Simulation summary

| formula | symmetry | functional | remark | result |
|---|---|---|---|---|
| AlLa/a-HfSiO$_{4}$ | - | r2SCAN | a learned potential made the glass; this method failed a lab check: effective work function on HfO₂ | effective work function (EWF) 3.66 eV |
| InAs (001) with a ScSi overlayer | - | r2SCAN with HSE06 band edges | this method failed a lab check: a barrier's change between two contacts on one III–V crystal; this method failed a lab check: a barrier's change between two nitrides or other such compounds on Si or Ge | n-type barrier height -0.465 eV; p-type barrier height 0.714 eV |
| Sr2Cd2SbAsF2 | P4mm | HSE06 with spin-orbit coupling where it matters, at 300 K | - | valence-band DOS effective mass m$_{d}$* from HSE06 1.10 mₑ |
| MgNb4N3 | R-3m | r2SCAN | - | shear elastic modulus 117 GPa; tensile modulus 301 GPa |
| Fm-3m Mg2Ge(111) on P63/mmc K3P(10-10) | - | r2SCAN+rVV10 | - | work of separation per unit area 0.516 J m⁻²; shortest distance across the interface 2.46 Å; interface dipole Δ 0.966 eV |
| NbC (100) (Fm$\bar{3}$m)/In (110) (I4/mmm) junction | - | r2SCAN+rVV10 | - | work of separation per unit area 1.07 J m⁻²; shortest distance across the interface 2.57 Å; ΔΦ (NbC relative to In) -0.379 eV |
| ZnGa$_{2}$O$_{4}$ (100) (Fd$\bar{3}$m) covered by Sr$_{3}$Ti$_{2}$O$_{7}$ (001) (I4/mmm) | - | r2SCAN+rVV10 with HSE06 band edges | - | VBM of Sr$_{3}$Ti$_{2}$O$_{7}$ relative to ZnGa$_{2}$O$_{4}$ 1.02 eV; CBM of Sr$_{3}$Ti$_{2}$O$_{7}$ relative to ZnGa$_{2}$O$_{4}$ 0.0516 eV |
| PrSF (001) (P4/nmm) covered by PrOCl (001) (P4/nmm) | - | r2SCAN+rVV10 with HSE06 band edges | 4f levels left out | VBM of PrOCl relative to PrSF -0.945 eV; CBM of PrOCl relative to PrSF 2.87 eV |
| Ti$_{2}$GaN (0001) (P6$_{3}$/mmc)/MgO (100) (Fm$\bar{3}$m) junction | - | r2SCAN+rVV10 | this method failed a lab check: work of separation | work of separation per unit area 0.832 J m⁻² |
| WS2 on WSeS | - | r2SCAN+rVV10 | - | interface binding energy 17.8 meV/Å²; interlayer distance 3.40 Å; interface dipole Δ -0.00569 eV |
| CdS (110) (F$\bar{4}$3m)/NbRuSb (110) (F$\bar{4}$3m) junction | - | r2SCAN+rVV10 | - | work of separation per unit area 1.87 J m⁻²; shortest distance across the interface 2.47 Å; interface dipole Δ 0.469 eV |
| ZnPS3 on In2Se3-oct | - | HSE06 with r2SCAN's spin-orbit shift | - | computed band gap E$_{g}$ of In$_{2}$Se$_{3}$-oct 1.50 eV; computed band gap E$_{g}$ of ZnPS$_{3}$ 3.43 eV |
| ScTi$_{3}$V$_{4}$W$_{4}$B$_{8}$C$_{4}$ | No. 25 | r2SCAN | - | crystallographic density D$_{x}$ 8.69 g/cm3; E$_{compound}$ − E$_{competing}$ phases 37 meV per atom; total DOS at the Fermi energy 0.30 per eV per atom |
| Fm-3m Ar(100) on P4/nmm WO3(001) | - | r2SCAN+rVV10 | - | work of separation per unit area 0.137 J m⁻²; shortest distance across the interface 3.07 Å; interface dipole Δ -0.146 eV |
| NiSi$_{2}$ (111) (Fm$\bar{3}$m)/ZnO (0001)A (P6$_{3}$mc) junction | - | r2SCAN+rVV10 | - | shortest distance across the interface 1.66 Å; interface dipole Δ 1.17 eV |
| BaSnO$_{3}$ (110) (Pm$\bar{3}$m) covered by Ag$_{2}$O$_{3}$ (010) (Fdd2) | - | r2SCAN+rVV10 with HSE06 band edges | - | VBM of Ag$_{2}$O$_{3}$ relative to BaSnO$_{3}$ 0.422 eV; CBM of Ag$_{2}$O$_{3}$ relative to BaSnO$_{3}$ -0.462 eV |